Computed values

V3CrPt12 [Im-3m] | SCAN+rVV10 (remark: doubtful: it includes the strain energy of another functional's geometry) | ΔH_mix relative to VPt3 (Pm-3m) and CrPt3 (Pm-3m): -10.50 meV/atom